Calculated properties

Calculations on H2 adsorbed on amorphous Si3N4 with 4.3 NH2 and 4.3 NH per nm², carrying the product of N-H* + Mo(NtBu)2(NMe2)2 → N-Mo(NtBu)2(NMe2)* + HNMe2 (surface cell area 2.33 nm²) with transition-state theory on ωB97M-V//r²SCAN+rVV10 (remark: not checked against measurements; one patch of a glass that a learned potential made; the slab has a lower form) yield a molecular desorption activation energy from the local Arrhenius slope at 250 °C of 0.02 eV, a 150 °C rate constant for desorption as the intact molecule, as log10(k/s⁻¹) of 12.6, a 250 °C rate constant for desorption as the intact molecule, as log10(k/s⁻¹) of 12.7, a 350 °C rate constant for desorption as the intact molecule, as log10(k/s⁻¹) of 12.7 and a 450 °C rate constant for desorption as the intact molecule, as log10(k/s⁻¹) of 12.7.

Calculations on tetrakis(dimethylamido)hafnium adsorbed on a full inhibitor layer of trimethoxy(phenyl)silane (bound by SiPh(OMe)3 → SiC9H13O3* + ½ H2; 1.3 per nm²), less one molecule per cell, on bare tungsten(110) (surface cell area 1.48 nm²) with transition-state theory on rev-vdW-DF2//r²SCAN+rVV10 (remark: not checked against measurements; with estimated vibrations) yield a molecular desorption activation energy from the local Arrhenius slope at 250 °C of 2.43 eV, a 150 °C rate constant for desorption as the intact molecule, as log10(k/s⁻¹) of -5.3, a 250 °C rate constant for desorption as the intact molecule, as log10(k/s⁻¹) of 0.3 and a 350 °C rate constant for desorption as the intact molecule, as log10(k/s⁻¹) of 4.0.

With transition-state theory on optB88-vdW//r²SCAN+rVV10, we obtain for MoO2Cl2 adsorbed on a full inhibitor layer of (dimethylamino)trimethylsilane (bound by SiMe3(NMe2) → SiC3H9* + C2H6N*; 0.8 per nm²) on bare amorphous HfO2 (1.19 nm² cell) (remark: not checked against measurements; one patch of a glass that a learned potential made; with estimated vibrations) a molecular desorption activation energy from the local Arrhenius slope at 400 °C of 1.34 eV, a 250 °C rate constant for desorption as the intact molecule, as log10(k/s⁻¹) of 4.1, a 400 °C rate constant for desorption as the intact molecule, as log10(k/s⁻¹) of 7.0 and a 550 °C rate constant for desorption as the intact molecule, as log10(k/s⁻¹) of 8.8.

Calculations on tricarbonyl(trimethylenemethane)ruthenium adsorbed on a full inhibitor layer of ethanol (bound by EtOH + OH* → C2H5O* + H2O; 4.1 per nm²), less one molecule per cell, on amorphous TiO2 with 4.1 OH/nm² (surface cell area 1.46 nm²) with transition-state theory on ωB97M-V//r²SCAN+rVV10 (remark: not checked against measurements; one patch of a glass that a learned potential made; with estimated vibrations) yield a molecular desorption activation energy from the local Arrhenius slope at 250 °C of 0.59 eV, a 150 °C rate constant for desorption as the intact molecule, as log10(k/s⁻¹) of 10.5, a 250 °C rate constant for desorption as the intact molecule, as log10(k/s⁻¹) of 11.8 and a 350 °C rate constant for desorption as the intact molecule, as log10(k/s⁻¹) of 12.7.

Calculations on dichlorobis(cyclopentadienyl)hafnium adsorbed on amorphous Ta2O5 with 4.7 OH/nm² (surface cell area 1.27 nm²) with transition-state theory on rev-vdW-DF2//r²SCAN+rVV10 (remark: not checked against measurements; one patch of a glass that a learned potential made; the slab has a lower form) yield a molecular desorption activation energy from the local Arrhenius slope at 250 °C of 1.17 eV, a 150 °C rate constant for desorption as the intact molecule, as log10(k/s⁻¹) of 4.4, a 250 °C rate constant for desorption as the intact molecule, as log10(k/s⁻¹) of 7.0, a 350 °C rate constant for desorption as the intact molecule, as log10(k/s⁻¹) of 8.8 and a 450 °C rate constant for desorption as the intact molecule, as log10(k/s⁻¹) of 10.1.

Calculations on MoCl5 adsorbed on a full inhibitor layer of iodoethane (bound by EtI + H* → C2H5* + HI; 4.5 per nm²), less one molecule per cell, on amorphous Al2O3 with 7.2 OH/nm² (surface cell area 1.11 nm²) with transition-state theory on rev-vdW-DF2//r²SCAN+rVV10 (remark: not checked against measurements; a better pose may have been missed; one patch of a glass that a learned potential made; the slab has a lower form; with estimated vibrations) yield a molecular desorption activation energy from the local Arrhenius slope at 400 °C of 0.47 eV, a 250 °C rate constant for desorption as the intact molecule, as log10(k/s⁻¹) of 12.0 and a 400 °C rate constant for desorption as the intact molecule, as log10(k/s⁻¹) of 13.0.

With transition-state theory on rev-vdW-DF2//r²SCAN+rVV10, we obtain for C6H6 adsorbed on amorphous SiO2 with 4.1 OH per nm² (1.45 nm² cell) (remark: not checked against measurements; one patch of a glass that a learned potential made; the slab has a lower form) a molecular desorption activation energy from the local Arrhenius slope at 250 °C of 0.51 eV, a 150 °C rate constant for desorption as the intact molecule, as log10(k/s⁻¹) of 9.0, a 250 °C rate constant for desorption as the intact molecule, as log10(k/s⁻¹) of 10.2, a 350 °C rate constant for desorption as the intact molecule, as log10(k/s⁻¹) of 11.0 and a 450 °C rate constant for desorption as the intact molecule, as log10(k/s⁻¹) of 11.5.

With transition-state theory on HSE06-D3(BJ)//r²SCAN+rVV10, we obtain for MoCl5 adsorbed on a full inhibitor layer of butanethiol (bound by BuSH + OH* → C4H9S* + H2O; 4.1 per nm²), less one molecule per cell, on amorphous WO3 with 4.1 × 10¹⁴ OH/cm² (model of W native oxide) (surface cell area 1.46 nm²) (remark: not checked against measurements; one patch of a glass that a learned potential made; with estimated vibrations) a molecular desorption activation energy from the local Arrhenius slope at 400 °C of 1.43 eV, a 250 °C rate constant for desorption as the intact molecule, as log10(k/s⁻¹) of 3.5, a 400 °C rate constant for desorption as the intact molecule, as log10(k/s⁻¹) of 6.6 and a 550 °C rate constant for desorption as the intact molecule, as log10(k/s⁻¹) of 8.5.

With transition-state theory on r²SCAN+rVV10, we obtain for RuO4 adsorbed on a full inhibitor layer of acetylacetone (enol) (bound by Hacac → C5H7O2* + ½ H2; 2.7 per nm²) on bare copper(111) (surface cell area 1.48 nm²) (remark: not checked against measurements; the inhibitors move aside, over an unknown barrier; with estimated vibrations) a molecular desorption activation energy from the local Arrhenius slope at 250 °C of 4.04 eV, a base-10 logarithm of the Arrhenius A factor for non-dissociative desorption in s⁻¹ at 250 °C of 17.0, a 150 °C rate constant for desorption as the intact molecule, as log10(k/s⁻¹) of -31.1, a 250 °C rate constant for desorption as the intact molecule, as log10(k/s⁻¹) of -21.9 and a 350 °C rate constant for desorption as the intact molecule, as log10(k/s⁻¹) of -15.7.

Calculations on imidazole adsorbed on clean TiN(100) (surface cell area 1.16 nm²) with transition-state theory on rev-vdW-DF2//r²SCAN+rVV10 (remark: not checked against measurements; its electronic state is in doubt) yield a molecular desorption activation energy from the local Arrhenius slope at 250 °C of 0.91 eV, a 150 °C rate constant for desorption as the intact molecule, as log10(k/s⁻¹) of 5.8, a 250 °C rate constant for desorption as the intact molecule, as log10(k/s⁻¹) of 7.9, a 350 °C rate constant for desorption as the intact molecule, as log10(k/s⁻¹) of 9.3 and a 450 °C rate constant for desorption as the intact molecule, as log10(k/s⁻¹) of 10.3.

Calculations on dicarbonyl(methylcyclopentadienyl)(nitrosyl)molybdenum adsorbed on Cu2O(100) model of the Cu native oxide, with 5.6 bridging OH sites per nm² (surface cell area 1.43 nm²) with transition-state theory on optB88-vdW//r²SCAN+rVV10 (remark: not checked against measurements) yield a molecular desorption activation energy from the local Arrhenius slope at 250 °C of 0.83 eV, a 150 °C rate constant for desorption as the intact molecule, as log10(k/s⁻¹) of 8.1, a 250 °C rate constant for desorption as the intact molecule, as log10(k/s⁻¹) of 10.0, a 350 °C rate constant for desorption as the intact molecule, as log10(k/s⁻¹) of 11.3 and a 450 °C rate constant for desorption as the intact molecule, as log10(k/s⁻¹) of 12.2.

With transition-state theory on r²SCAN+rVV10, we obtain for HfCl4 adsorbed on hydroxylated monoclinic ZrO2(-111), with 4.5 bridging OH per nm² (1.33 nm² cell) (remark: not checked against measurements; includes a rearrangement of the surface) a molecular desorption activation energy from the local Arrhenius slope at 250 °C of 3.37 eV, a base-10 logarithm of the Arrhenius A factor for non-dissociative desorption in s⁻¹ at 250 °C of 17.4, a 150 °C rate constant for desorption as the intact molecule, as log10(k/s⁻¹) of -22.8, a 250 °C rate constant for desorption as the intact molecule, as log10(k/s⁻¹) of -15.1, a 350 °C rate constant for desorption as the intact molecule, as log10(k/s⁻¹) of -9.9 and a 450 °C rate constant for desorption as the intact molecule, as log10(k/s⁻¹) of -6.2.

Calculations on H2O adsorbed on a full inhibitor layer of butylamine (bound by BuNH2 → C4H10N* + ½ H2; 2.5 per nm²) on bare Ru(0001) (1.57 nm² cell) with transition-state theory on optB88-vdW//r²SCAN+rVV10 (remark: r2SCAN+rVV10 missed its lab check on layers' densities and losses) yield a molecular desorption activation energy from the local Arrhenius slope at 250 °C of 0.57 eV, a 150 °C rate constant for desorption as the intact molecule, as log10(k/s⁻¹) of 8.3, a 250 °C rate constant for desorption as the intact molecule, as log10(k/s⁻¹) of 9.6, a 350 °C rate constant for desorption as the intact molecule, as log10(k/s⁻¹) of 10.4 and a 450 °C rate constant for desorption as the intact molecule, as log10(k/s⁻¹) of 11.0.